Computed values

We ran r²SCAN on K5Th2F13 (space group C2/m) and found that its total magnetic moment per atom is 0.00 Bohr magnetons per atom. When Ba₃TiTc₂O₉ (space group P3̄m1) is calculated with r²SCAN, the total magnetic moment per atom is 0.00 Bohr magnetons per atom.